Computed values

Q: What does TASK give for an O vacancy with added H near the interface of SiO2 on Si0.75Ge0.25(001) strained to Si (5.6 Å into the amorphous SiO2 from interface 1) (remark: one site in one model; one charge is only metastable; the same calculation in HSE06 missed its lab check)?
A: The Fermi level position above the Si$_{0.75}$Ge$_{0.25}$ VBM where the stable charge state changes between 0 and -1 is 1.55 eV.